DFT results

DFT (r2SCAN) gives rhombohedral PbSi4C5 (R3m, #160) ((0001) biaxial strain, ε = -1.2%) an electron effective mass of 0.38 m_e. DFT (PBE) gives orthorhombic TiSnPb2O6 (Pmm2, #25) an electron effective mass of 0.81 m_e. DFT (PBEsol) gives orthorhombic SnSi2O6 (C222, #21) (remark: doubtful) a hole mass (harmonic mean over directions) of 1.901 m_e. DFT (PBEsol) gives tetragonal Ni5CoFe6 (P4/mmm, #123) ((001) biaxial strain, ε = +1%) a magnetic moment of 1.7 μB/atom. DFT (LDA) predicts that monoclinic MnPS3 (C2/m, #12) (-1.5% uniaxial strain parallel to [100]) has a magnetic moment of 0.0 μB/atom. DFT (PBEsol) predicts that Heusler AlCu2Zr (Fm-3m, #225) has a formation energy of -0.4 eV/atom. GW (G0W0@PBE) predicts that orthorhombic BiTlBr4 (Cmmm, #65) has a calculated band gap of 2.3 eV. Experiment gives TiBaO3 (Pm-3m) at ambient pressure a band gap of 3.41 eV (thermal gap from high-temperature equilibrium conductivity (above 600 C), conductivity minimum vs PO2). GW (G0W0@PBE) gives cubic TiBaO3 (at 6 GPa) a calculated band gap of 3.0 eV. As measured, GeTe (R3m) has a highest zone-centre phonon of 122 cm⁻¹ (rhombohedral, A1 mode, Raman). DFT (LDA) gives rhombohedral GeTe (remark: without LO-TO splitting) a highest zone-center phonon of 139 cm-1. DFT (PBE) gives orthorhombic NiMg3C4 (Immm, #71) a calculated band gap of 0.0 eV. DFT (PBE) gives triclinic TaYBr2Cl6 (P1, #1) (+1% uniaxial strain parallel to [001]) a calculated band gap of 1.6 eV. PET-OMAD-S (machine-learned potential) predicts that orthorhombic Bi2AlPbLi (Pmmm, #47) (remark: doubtful: it relaxed to a cell whose proportions differ from the given one's by over 8%) has a formation energy of 0.2 eV/atom. When BaO (Fm-3m) is measured, the smallest direct gap is 3.98 eV (NaCl type, single crystal, 2 K, direct gap at X point). GW (G0W0@PBE) gives rock-salt BaO (Fm-3m) a calculated smallest direct gap of 3.291 eV. DFT (r2SCAN) gives trigonal SnSi7C8 (P3m1, #156) an electron effective mass of 0.38 m_e. PET-MAD-S 1.6 (machine-learned potential) gives tetragonal Mo2Ta2GeSi7 (P4mm, #99) a bulk modulus of 172 GPa. hybrid DFT (HSE06) gives orthorhombic Ti2ZrHfO8 (C222, #21) a calculated band gap of 3.7 eV.